1. amorphous InGaZnO4 (cooled at 270 K/ps), O atom (bonded to 1 In and 2 Ga; 3.49 Å from the defect) at an O vacancy holding one H (charge -1; as H on metal; the missing O was bonded to 1 In and 2 Ga; nearest metals Ga at 1.7 Å, Ga at 1.8 Å, In at 2.5 Å, Ga at 3.4 Å and Zn at 3.4 Å): r2SCAN meta-GGA (remark: such values missed their lab check; a learned potential made the glass; metals trap two of the electrons, and in HSE06 such forms are almost never as stable as charge +1; includes a lasting rearrangement of the glass) nuclear quadrupole coupling constant C_Q of ¹⁷O 6.24 MHz, asymmetry parameter of the nuclear quadrupole interaction 0.15